monoclinic B2Be3Mo2 in C2/m | DFT (r2SCAN) | wavelength (dip in reflectance): 400 nm | reflectance (dip in reflectance): 45 %
cubic GaHfIrNi in F-43m | DFT (r2SCAN) | wavelength (dip in reflectance): 510 nm | reflectance (dip in reflectance): 38 %
orthorhombic C7Mo2Y5 in Cmmm | DFT (r2SCAN) | wavelength (dip in reflectance): 700 nm | reflectance (dip in reflectance): 39 %
cubic Rh2TiZn in Fm-3m | DFT (r2SCAN) | wavelength (dip in reflectance): 520 nm | reflectance (dip in reflectance): 41 %
hexagonal GePt2Sc in P63/mmc | DFT (r2SCAN) | wavelength (dip in reflectance): 480 nm | reflectance (dip in reflectance): 34 %
tetragonal Au2Tm in I4/mmm | DFT (r2SCAN) | wavelength (dip in reflectance): 430 nm | reflectance (dip in reflectance): 37 %
tetragonal Bi2Pd in I4/mmm | r2SCAN+rVV10 | wavelength (dip in reflectance): 580 nm | reflectance (dip in reflectance): 59 %
tetragonal Au2IrSc3 in P4/mmm | DFT (r2SCAN) | wavelength (dip in reflectance): 450 nm | reflectance (dip in reflectance): 28 %
monoclinic Ag2Ge4Sr3 in C2/m | DFT (r2SCAN) | wavelength (dip in reflectance): 700 nm | reflectance (dip in reflectance): 40 %
triclinic Ag2In3Mg4 in P-1 | DFT (r2SCAN) | wavelength (dip in reflectance): 650 nm | reflectance (dip in reflectance): 78 %
antiperovskite Co3CuN | DFT (r2SCAN) | wavelength (dip in reflectance): 400 nm | reflectance (dip in reflectance): 37 %
monoclinic MoSi4Ti in C2/m | DFT (r2SCAN) | wavelength (dip in reflectance): 430 nm | reflectance (dip in reflectance): 43 %
Sc6FeGe2 in P-62m | DFT (r2SCAN) | wavelength (dip in reflectance): 400 nm | reflectance (dip in reflectance): 38 %
orthorhombic Ba4PdPt3 in Pmm2 | DFT (r2SCAN) | wavelength (dip in reflectance): 430 nm | reflectance (dip in reflectance): 41 %
LaAsTe in P4/nmm | r2SCAN+rVV10 | wavelength (dip in reflectance): 540 nm | reflectance (dip in reflectance): 20 %
trigonal Ga3Zn2 in P-3m1 | DFT (r2SCAN) | wavelength (dip in reflectance): 720 nm | reflectance (dip in reflectance): 83 %
trigonal BiO6PtSr in P312 | DFT (r2SCAN) | wavelength (dip in reflectance): 420 nm | reflectance (dip in reflectance): 13 %
monoclinic As2La6Se3Te in C2/m | r2SCAN+rVV10 | wavelength (dip in reflectance): 690 nm | reflectance (dip in reflectance): 8 %
orthorhombic IrSbSr in Pnma | DFT (r2SCAN) | wavelength (dip in reflectance): 480 nm | reflectance (dip in reflectance): 32 %
PtGaSn in F-43m | DFT (r2SCAN) | wavelength (dip in reflectance): 560 nm | reflectance (dip in reflectance): 48 %
rhombohedral BPd6SiSr2 in R-3m | DFT (r2SCAN) | wavelength (dip in reflectance): 720 nm | reflectance (dip in reflectance): 40 %
tetragonal Ba2Mg2SiSn in P4mm | DFT (r2SCAN) | wavelength (dip in reflectance): 430 nm | reflectance (dip in reflectance): 44 %
rhombohedral Cu7Sc3Zn2 in R-3m | DFT (r2SCAN) | wavelength (dip in reflectance): 450 nm | reflectance (dip in reflectance): 41 %
Pd3ScO6 in Cmmm | DFT (r2SCAN) | wavelength (dip in reflectance): 420 nm | reflectance (dip in reflectance): 34 %
Ba2Sr2PdAu2 in C2/m | DFT (r2SCAN) | wavelength (dip in reflectance): 450 nm | reflectance (dip in reflectance): 26 %
TlCu4S3 in P4/mmm | DFT (r2SCAN) | wavelength (dip in reflectance): 680 nm | reflectance (dip in reflectance): 22 %
V2Mo3Al in C2/m | DFT (r2SCAN) | wavelength (dip in reflectance): 410 nm | reflectance (dip in reflectance): 56 %
hexagonal BiP2SbZr4 in P-6m2 | DFT (r2SCAN) | wavelength (dip in reflectance): 470 nm | reflectance (dip in reflectance): 44 %
tetragonal Ir4Sc3Ti in P4/mmm | DFT (r2SCAN) | wavelength (dip in reflectance): 490 nm | reflectance (dip in reflectance): 43 %
CsCl-type CoSi in Pm-3m | DFT (r2SCAN) | wavelength (dip in reflectance): 520 nm | reflectance (dip in reflectance): 45 %
cubic Pd3Se4Ti in P-43m | r2SCAN+rVV10 | wavelength (dip in reflectance): 570 nm | reflectance (dip in reflectance): 14 %
rhombohedral Ba2CuPd3 in R-3m | DFT (r2SCAN) | wavelength (dip in reflectance): 740 nm | reflectance (dip in reflectance): 45 %